DFT results

crystal	symmetry	system	functional	average electron effective mass [m0]
rhombohedral CaK₂C₂O₆	R3̄m, #166	-3% biaxial strain parallel to (0001)	mBJ	1.29